DFT-PBEsol run on SnCuAg2 (space group P21/m), (010) facet, 4.6 Å film finished: surface energy per unit area = 0.86 J m⁻²
PET-OMAD-S (machine-learned potential) run on Sn2Ag3Li3 (space group Pmm2), neutral interstitial tin, under -1% of biaxial strain in the (001) plane (on the ordered crystal's own axes), 32-atom cell, from the pure elements finished: defect formation enthalpy ΔHf = 1.71 eV